crystal	case	theory	remark	result
t-Hf₀.₅Zr₀.₅O₂ (101) slab in vacuum (P42/nmc, 6 cation layers)	indexed on a 3.6 × 3.6 × 5.2 Å cell, Hf and Zr in alternate planes, bare, doped with 2 Y for Hf and 1 O vacancy per 45 Å² cell, dopants in the second cation layer	r²SCAN+rVV10	not checked against measurements	solution energy (taking up bixbyite Y2O3 and giving off monoclinic HfO2) -0.700 eV per Y; change on doping in the vacuum-level step (face near the dopants minus far face) -1.11 eV
freestanding (0001)-oriented α-Al₂O₃ (corundum structure, R-3c) film 7 cation layers thick	indexed on a 4.8 × 4.8 × 13.0 Å cell, 2×2 cell, bare, doped with 1 Y for Al per 78 Å² cell, dopants in the second cation layer	r²SCAN+rVV10	not checked against measurements	solution energy (taking up bixbyite Y2O3 and giving off corundum) 2.510 eV per Y; change on doping in the vacuum-level step (face near the dopants minus far face) -0.18 eV
a free-standing (100) film of 6 cation layers cut from polar orthorhombic (Pca21) HfO2	polar axis c, 1×2 cell, bare, doped with 2 Y for Hf and 1 O vacancy per 51 Å² cell, dopants in the outermost cation layer	LDA on r²SCAN+rVV10 geometries	not checked against measurements; the doped film is only metastable	solution energy (taking up bixbyite Y2O3 and giving off monoclinic HfO2) -0.070 eV per Y; change on doping in the vacuum-level step (face near the dopants minus far face) -1.14 eV